Q: What does MACE-MPA-0 (machine-learned potential) give for ordered Mg₂In₀.₅Ga₀.₅NbN₄ (Pm)?
A: The E_f is -0.79 eV per atom.

Q: What does DFT-PBEsol give for Ba2 Ca1 Pb1 S4 (P2/m)?
A: The elastic Debye temperature θD is 265.3 K.

Q: What does HSE03 give for S12 Sc6 Te1 (R3̄)?
A: The calculated min. direct gap is 0.413 eV.

Q: What does N12 give for cadmium silicon diphosphide chalcopyrite?
A: The calculated bandgap energy is 1.53 eV.
As measured, it has a band gap of 2.2 eV.

Task: estimate the DD-r2SCANH result for CrAlS3 (Cmc21).
Answer: net magnetic moment μ 0.60 μB per atom

Task: estimate the evGW0@PBEsol result for rock-salt magnesium monoxide.
Answer: calculated bandgap energy 7.75 eV
As measured, MgO (Fm-3m) has a band gap of 7.8 eV (direct).

Task: estimate the DFT-PBEsol result for B2 Co2 Mn1 Ni1 (Fmm2) ([001]–[100] shear strain: +0.75%).
Answer: net magnetic moment μ 0.77 μB per atom

Task: estimate the DFT-PBEsol result for Ga2 Na2 O2 S1 Se1 (Pm) (+1% biaxial strain parallel to (001)).
Answer: energy difference ΔE with respect to the unstrained lattice 1.062 meV/atom and half-trace of the in-plane stress tensor (compression negative) 0.883 GPa

Q: What does DFT-r2SCAN give for YLi5F8 (I-4m2) (on the lattice of LaLi5F8) (remark: doubtful: two programs disagree under PBEsol)?
A: The calculated bandgap energy is 8.10 eV.

Q: What does DFT-r2SCAN give for B4 Ti1 V1 (P6/mmm) (2/2 superlattice)?
A: The electron-phonon resistivity at 300 K is 11.4 μΩ·cm.

Q: What does DFT-r2SCAN give for As1 Ba1 Pt2 (I4̄2d)?
A: The lowest q = 0 optical phonon frequency ν_opt (minus sign if imaginary) is 19.82 cm^-1.

Q: What does HSE03+SOC give for Y2InGe (Amm2)?
A: The calculated bandgap energy is 0.00 eV.